formula & space group & system & theory & remark & result \\
\hline
the reaction MoCl4* → MoCl3* + Cl* on Si-terminated Mo3Si(110) precovered with 7.4 Cl per nm² & - & 1.35 nm² cell & harmonic transition-state theory on RPBE//rev-vdW-DF2 & the layer rearranges into a higher form than its reference, and a lower one may exist; may be too fast, as any rise to the separated fragments isn't counted; the reactant is unbound in this method, so this means little & log10 k$_f$(200 °C) in s⁻¹ 8.9; log10 k$_f$(300 °C) in s⁻¹ 9.5; log10 k$_f$(400 °C) in s⁻¹ 9.9 \\
bare Ge(100), with buckled dimers (p(2×2)) & - & reaction H2S → SH* + H* (dissociative adsorption), surface cell area 1.28 nm² & HSE06-D3(BJ)//r²SCAN+rVV10 & not checked against measurements & ΔE$_{ads}$ before reaction (negative if bound) -0.84 eV; product energy referenced to the separated reactants -1.52 eV; reaction energy ΔE, separated reactants → product, at the most favorable site found -1.74 eV \\
bare NiO(100) & - & etch step SF4(g) → F (on 1 Ni) + SF3 (on 2 Ni and 1 O), with the surface's Ni-O parted (SF4 breaking its S-F bond), 1.38 nm² cell & r²SCAN+rVV10 & no Hubbard U; the adsorbed state is a chemically bound adduct; the path starts from an adduct & zero-point energy correction to the pre-reaction adsorption energy 0.01 eV \\
α-Al$_2$O$_3$ & R$\bar{3}$c & $\mathrm{Ga_{Al}}$-$\mathrm{Si_{Al}}$ associate, charge 0, spin 1/2, about C3 symmetry, nucleus: O with 3 Al at 1.81 to 1.91 Å and 1 Ga at 1.96 Å, 1.96 Å from the atom with the most spin, mean of 3 alike & r²SCAN on HSE06 geometries & this charge is never the stable one; in a test radical the isotropic part was over 25% off the all-electron value & Fermi contact hyperfine coupling a$_{iso}$ of ¹⁷O -169 MHz; ¹⁷O anisotropic HFCC A$_{aniso}$ (A∥ = A$_{iso}$ + 2A_aniso) -17.4 MHz \\
molybdenum vacancy on Si-terminated C11b MoSi$_2$(112) & - & surface atoms displaced to the lowest-energy structure found in the as-cut cell & DFT-PBEsol & the same calculation in r2SCAN missed its lab check on pure metals' adatoms; its lowest form is Si vacancy plus Mo vacancy plus Si adatom; a lower path may exist; a lower form of the defect may exist; may depend on the cell's size; may not be converged with the cell's size; this form of the face wouldn't be stable in equilibrium & migration energy along [11$\bar{1}$] 4.41 eV; effective diffusion barrier along [11$\bar{1}$], formation energy plus migration barrier, stoichiometric crystal at 300 °C 5.98 eV; energy barrier for migration parallel to [11$\bar{1}$] from the lowest metastable minimum on the path 4.05 eV \\
one iron atom on free-standing monolayer 1H-WSe$_2$ with oxygen in place of one selenium of the upper face & - & relaxed adsorption geometry, approach from above & r²SCAN+rVV10 & this method missed its lab check & z coordinate relative to the sheet's mid-plane 2.67 angstrom \\
bare monoclinic-phase HfO$_2$ (001) substrate & - & N atom (bonded to 2 C and Hf; one of 2 alike) of intact adsorbed Hf(NMe2)4, at a coverage of 0.95/nm² & HSE06 ΔSCF on r²SCAN+rVV10 geometries & not checked against measurements; the surface is metastable, as it has a lower form; partly dissociated, with a bond stretched by over 18%; includes a rearrangement of the slab & N 1s core-level shift with respect to N bound to 2 C and Hf in gas-phase Hf(NMe2)4 -0.27 eV \\
α-quartz SiO$_2$ & - & $\mathrm{C_{O}}$-$\mathrm{P_{Si}}$ associate, total magnetic moment 0 μB for q = +3 and 1 μB for q = +2 & DFT-r2SCAN & one charge is never the lowest (negative U); the pair isn't bound at some charges; an unsure charge correction; such energies were too low in their lab check & photon energy of vertical emission on electron capture at charge +3, if radiative 3.38 eV; E$_{abs}$ for hole photoemission to the valence band from q = +3 (vertical) 3.23 eV \\
bare (010) face of beta-Ga$_2$O$_3$ & - & surface Ga atom (bonded to 3 O, and to Cl of the adsorbate; 0.2 Å below the adsorbate-free surface's top heavy atom; one of 2 alike) beside reacted AlCl3 (split into AlCl2 (on Ga and O) and Cl (on Ga)), at a coverage of 0.73/nm² & PBEsol ΔSCF on r²SCAN+rVV10 geometries & its lab check passed, but had no case like this; the surface is metastable, as it has a lower form; other products may be lower & Ga 2p3/2 binding energy shift relative to the substrate peak 0.16 eV \\
T-phase (P42/nmc) Hf$_{0.5}$Zr$_{0.5}$O$_2$ (101) film with 6 layers of metal ions and vacuum on both sides & - & indexed on a 3.6 × 3.6 × 5.2 Å cell, Hf and Zr in alternate planes, bare, doped with 1 La for Hf and 1 F for O per 45 Å² cell, dopants in the middle layers & r²SCAN+rVV10 & not checked against measurements; the doped film is only metastable; the k-mesh can miss a band edge & E$_{vac}$ − E$_{VBM}$ at the surface with the higher E$_{vac}$ 7.13 eV; ionisation potential referenced to the lower of the two faces' vacuum levels 6.96 eV; electron affinity of the surface with the higher vacuum level 3.04 eV; electron affinity (E$_{vac}$ − E$_C$), lower-E$_{vac}$ surface 2.86 eV; calculated bandgap (counting any surface states) 4.09 eV \\
amorphous In-Ga-Zn-O (In:Ga:Zn = 2:3:1) & - & O atom (bonded to 2 In and 1 Ga; 2.94 Å from the defect) at interstitial H (charge -1; as a hydroxyl; nearest metals Ga at 2.1 Å, Ga at 2.3 Å, In at 2.4 Å, Zn at 2.7 Å and Zn at 3.2 Å) & LAK on r²SCAN geometries & such values missed their lab check; a learned potential made the glass; the structure isn't a minimum in HSE06; metals trap two of the electrons, and in HSE06 such forms are almost never as stable as charge +1 & C_Q(¹⁷O) 4.14 MHz \\
the reaction NiCp(NO)* → Ni(cyclo[CCHCHCHCH])(NO)* + H* on Ni-terminated δ-Ni2Si(100) (axes b < a < c) precovered with 15.3 Si per nm² & - & 1.05 nm² cell & harmonic transition-state theory on RPBE//rev-vdW-DF2 & the surface itself rearranges; an adsorbed state may be short-lived; a lower path, on which other bonds change too, may exist & log₁₀(k_−1/s⁻¹), reverse step, per site with θ = 1 for each reacting adsorbate, T = 300 °C -8.3 \\
gaseous Zr(OMe)4(SMe2) & - & name: (dimethyl sulfide)tetramethoxozirconium & binary-encounter-Bethe (BEB) theory on Hartree-Fock orbitals with an ωB97M-V threshold & not checked against measurements & k$_{iz}$ (Maxwellian, T$_e$ = 2 eV) 5.9e-16 m³/s; k$_{iz}$ (Maxwellian, T$_e$ = 3 eV) 4.9e-15 m³/s; k$_{iz}$ (Maxwellian, T$_e$ = 5 eV) 3.4e-14 m³/s; k$_{iz}$ (Maxwellian, T$_e$ = 10 eV) 1.9e-13 m³/s \\
amorphous gallium-zinc oxide (2:1 Ga:Zn) & - & O atom (bonded to 3 Ga at 1.83 to 2.03 Å), undefected host, quenched structure no. 7 & HSE06 on r²SCAN geometries & such values missed their lab check; a learned potential made the glass & C_Q(¹⁷O) 6.00 MHz \\
Co occupying the Ni sublattice at the Σ9 (221)[1$\bar{1}$0] symmetric tilt boundary of CsCl-structured NiAl & - & areal solute density 1.35 atoms/nm² & r²SCAN + Landauer transport & this method missed its lab check on pure metals' clean boundaries; a lower structure may exist; the solute hardly binds there; the solute's site lies off the boundary plane; what a magnetic solute adds depends strongly on the functional; the functionals differ on the solute's moment; may not be converged & segregation-induced change in GB specific resistance -0.010 fΩ m²; ASR (area-specific resistance) 1.11 fΩ m²; mean reflection coefficient for electrons 54.0 %; G/A (Landauer) 0.4876 ×10¹⁵ S/m² \\
dehydrogenation of CH$_3$CH$_2$OH* to CH$_3$CH$_2$O* by adsorbed N,N'-dimethylacetamidinate to form the adsorbed amidine on Co(0001) & - & HMe-amd: N,N'-dimethylacetamidine, Me-amd: N,N'-dimethylacetamidinate & rev-vdW-DF2 & - & O-H separation at the saddle point for the dissociating bond 1.16 angstrom; N–H distance in the transition state, forming bond 1.33 angstrom; magnitude of the TS imaginary frequency with the slab atoms held fixed 469 cm-1; net Bader charge of the adsorbate at the transition state -0.58 e; ZPE difference between transition state and initial state -0.09 eV \\
wurtzite GaN & P63mc & Mn on Ga's site next to interstitial N, charge 0, spin 5/2, about C1 symmetry, nucleus: Ga with 4 N at 1.93 to 1.96 Å, 3.1 Å from the atom with the most spin & DFT-HSE06 & a state with opposed spins is lower; not HSE06's ground state & C$_Q$(⁶⁹Ga) 6.43 MHz; EFG asymmetry parameter η 0.82; integrated spin magnetization in the atom's Voronoi volume 0.006 electrons; spin-up minus spin-down s occupation in the atom's PAW sphere 0.003 electrons; PAW-sphere p spin population of the atom 0.003 electrons; d-orbital spin population in the atom's PAW sphere 0.002 electrons \\
zircon-type ZrSiO$_4$ & - & $\mathrm{Ta_{i}}$ center, lowest-energy state along the hop path & DFT-HSE06 & not checked against measurements & relaxation volume in charge state +2 with the Fermi level at the valence band maximum 15.8 Å3; relaxation volume (charge state +2, electron reservoir at the CBM) 24.6 Å3 \\
clean Cu(111) & - & N atom (in H3N2; bonded to H and N, and to 2 Cu of the surface) of the adsorbed product of the step N2H4 → NHNH2* + H* (N2H4 dissociates at a bond to H), at a coverage of 1.14/nm² & r²SCAN on r²SCAN+rVV10 geometries & the product may have lower forms & Q$_{Bader}$ of N (ground state) -0.83 e; N Bader charge (core-hole state, incl. hole charge) -0.85 e; Bader electron gain ΔN of the adsorbate in response to core ionization (overestimates the transferred charge) 0.57 \\
reaction Hf(N(CH3)2)3Cp(g) + SiH3CH3(g) → HfSi(s) + 9/2 C2H4(g) + 3 HCN(g) + 4 H2(g) & - & - & RPBE//rev-vdW-DF2 & this method missed its lab check, putting depositions too far uphill & reaction energy (electronic) 7.23 eV; reaction free energy at 200 °C with each gas at 1 bar -0.32 eV; reaction free energy at 300 °C with each gas at 1 bar -1.67 eV; reaction free energy at 400 °C with each gas at 1 bar -3.01 eV \\
Al(N(CH3)2)2I adsorbed on Al-terminated D023-ZrAl3(110) & - & - & detailed balance with unit sticking on optB88-vdW//rev-vdW-DF2 & the same calculation in rev-vdW-DF2 missed its lab check on binding energies; some starts fell apart, so it may be short-lived & log₁₀ of the desorption rate coefficient in s⁻¹ at 200 °C -12.1; log₁₀ of the desorption rate coefficient in s⁻¹ at 300 °C -6.5; log₁₀ of the desorption rate coefficient in s⁻¹ at 400 °C -2.6 \\
polar orthorhombic (Pca21) HfO2 with La on 12.5% of the cation sites and compensating vacancies on 3.12% of the O sites, with the dopants filling adjacent cation planes in turn, normal to the polar phase's a axis & - & stress-free, Hf28La4O62 cell, single domain, axis 1 the long one and 3 along the polarization as counted from fluorite & DFT-PBEsol & not checked against measurements & piezoelectric coefficient e$_{33}$ -0.65 C m⁻²; piezoelectric coefficient e$_{31}$ -0.59 C m⁻²; piezoelectric coefficient e$_{32}$ -0.77 C m⁻²; piezoelectric coefficient e$_{15}$ 0.04 C m⁻²; piezoelectric coefficient e$_{24}$ 0.81 C m⁻² \\
single Zn atom on Te-deficient freestanding monolayer 1H-MoTe$_2$, one Te atom removed from the top surface & - & TS for passing through the sheet & r²SCAN+rVV10 & - & z coordinate relative to the sheet's mid-plane -1.91 angstrom; Bader partial charge of zinc 0.32 e; Hirshfeld magnetic moment of Zn 0.00 μB; total magnetization 0.0 μB; minimum Zn–Te distance 2.37 angstrom; minimum Zn–Mo distance 2.50 angstrom \\
aqueous H$_3$PO$_4$ etching step breaking the Hf-N bond of Hf(NH$_2$)$_3$-NHHf(NH$_2$)$_3$ (cluster model of nitrogen-rich hafnium nitride) & - & 3 extra explicit H2O, [etchant] = 1 M, incoming ligand coordinates to the metal first & r²SCAN-D4/SMD//B3LYP-D4 & this method missed its lab check; the change with temperature is unreliable; the metal has fewer neighbors than in many solids, so may react far more easily than its film; the metal may hold too few waters; ωB97M-V's barriers on metals are below measured ones; forms with a further bridge, which can be much lower, were left out & log10 of the reaction rate per bond in 1/s from the Eyring equation at 80 °C with 1 M etchant 2.4; log10 of the reaction rate per bond in 1/s from the Eyring equation at 160 °C with 1 M etchant 4.4 \\